Compound, Case, Functional, Remark, Optical mass for E ∥ a in the rigid-band model of the undoped crystal at matched electron density [mₑ], Rigid-band electron optical mass along [010] of the dopant-free host at the same carrier concentration [mₑ], Rigid-band electron optical mass normal to the (001) plane of the dopant-free host at the same carrier concentration [mₑ]
β-Ga2O3 (C2/m) with F on 5.56% of the O sites (3.2×10²¹ cm⁻³), "periodic array of neutral dopants, site beside 3 Ga (1 of them tetrahedral), at the undoped r2SCAN lattice, site symmetry m, no spin-orbit coupling", HSE06 on r2SCAN geometries, "this method missed its lab check; another form is close in energy, and other methods may prefer it", 0.591, 0.556, 0.546